Crystal	Space group	System	Theory	Result
α-aluminum oxide	R-3c	tantalum-on-aluminum substitution, net charge +2 e	HSE06	distance from Ta to O (the 3 nearest O) 1.90 Å; stretching force constant between Ta and O (the 3 nearest O) 19.0 eV/Å²; distance from Ta to O (the 4th to 6th nearest O) 2.03 Å; stretching force constant between Ta and O (the 4th to 6th nearest O) 7.4 eV/Å²
m-hafnia	-	tantalum-on-hafnium substitution, net charge +1 e	HSE06	distance from Ta to O (the 6th nearest O) 2.17 Å; stretching force constant between Ta and O (the 6th nearest O) 1.2 eV/Å²; distance from Ta to O (the 7th nearest O) 2.19 Å; stretching force constant between Ta and O (the 7th nearest O) -1.4 eV/Å²
α-Ga2O3	R-3c	Ta on Ga's site, charge +2	HSE06	distance from Ta to O (the 3 nearest O) 1.91 Å; stretching force constant between Ta and O (the 3 nearest O) 16.1 eV/Å²; distance from Ta to O (the 4th to 6th nearest O) 2.06 Å; stretching force constant between Ta and O (the 4th to 6th nearest O) 5.2 eV/Å²